DFT results

* Tl2TiF6 (space group R-3m): HSE06 volume per atom 18.4 Å3/atom
* PdHf2S4 (space group C2/m): r²SCAN ρ_calc 6.77 g/cm^3, formation energy ΔEcp relative to the most competing phases 38 meV atom⁻¹, E_coh per atom 5.61 eV atom⁻¹
* Gd3Cu5 (space group Cmcm): r²SCAN (remark: the magnetic order is undecided) largest atom-resolved magnetic moment 7.21 Bohr magnetons, magnetization 0.00 T, magnitude of the spin polarization at the Fermi level 0.00 %, lowest energy among non-FM spin configurations, referenced to FM -9 meV per magnetic atom
* KIrPtGeAs (space group Imm2), (0 0 1) facet: r²SCAN γ_surf 0.34 J m⁻²